- cubic RuRhP (F-43m): r2SCAN σ_abs/V for a small spherical nanoparticle in water at λ = 400–700 nm 24 μm²/μm³, σ_abs/V for a small spherical nanoparticle in water at λ = 700–1350 nm 4.5 μm²/μm³